Computed values

| formula | case | method | density of electronic states g(E) within roughly 0.2 eV on either side of the Fermi level [states/eV per atom] | average in-plane Young's modulus Y_2D [N/m] |
|---|---|---|---|---|
| ZrSeTe | sheet | DFT (PBEsol) | 0.267 | 46.04 |